First-principles data

We ran an optimally tuned hybrid (PBE-based, with a spin-orbit correction) on Al5As3S3 (Pna21) and found that its calculated excess of the least direct gap over the band gap, by the optimally tuned hybrid is 0.00 eV.
When kesterite-type Ag2ZnGeS4 is calculated with an optimally tuned hybrid (PBE-based, with a spin-orbit correction), the calculated excess of the least direct gap over the band gap, by the optimally tuned hybrid is 0.00 eV.